Within optB86b-vdW, a neutral tungsten vacancy (V_W) in WTa4C2N3 (P3m1) (supercell of 40 atoms) is found to have a density of electronic states g(E) within roughly 0.4 eV on either side of the Fermi level of 0.394 states/eV per atom.